Computed values

[optB88-vdW] ScInAl, (11-20) thin film, about 14 Å thick, with Ga for the outermost Al: density of states within about 0.2 eV of the Fermi level = 0.526 states/eV per atom
[r2SCAN+rVV10] NaCdAs(1 1 0) slab [F-43m, #216], 13.8 Å film: electron affinity = 3.34 eV
[optB86b-vdW] Fe5Ge3 [P63/mcm]: density of states within about 0.4 eV of the Fermi level = 0.977 states/eV per atom, spin polarisation near the Fermi level = -54.34 %, largest spin moment on one atom = 1.940 μB [observed: Fe5Ge3 (B8_2, P63/mmc): ordered moment 2.4 μB (for Fe, 0 K, 2c site)]
[HSE06 hybrid DFT] Co2CuPtNi3 [P-1, #2] (remark: doubtful: it includes the strain energy of another functional's geometry): energy of mixing from Co2Pt2Ni3 and Co2Cu2Ni3 in the C2/m structure = -6.940 meV/atom
[GGA-PBEsol] Cu2HgSnTe4 [I-42m], Si substituting for Cu, 1 in 8 (remark: doubtful): substitution energy = 1.93 eV
[r2SCAN meta-GGA] CaScAu4 [P4/mmm, #123]: lattice constant a = 3.626 Å, lattice constant c = 8.981 Å, density = 12.28 g/cm³, mean distance to the nearest neighbour = 2.901 Å, shortest distance between two atoms = 2.830 Å
[BLYP] beta-Si3N4, Si-site Pb (PbSi), 16.7% Pb: computed widest gap near the Fermi level = 1.823 eV, computed gap between filled and empty levels = 1.823 eV [observed: undoped Si3N4 (amorphous): band gap 5.0 eV (stoichiometric)]
[r2SCAN meta-GGA] hexagonal Gd2O3 [P-3m1], Er substituting for Gd, 1 in 12: net spin moment of the cell = 80 μB, largest spin moment on one atom = 6.838 μB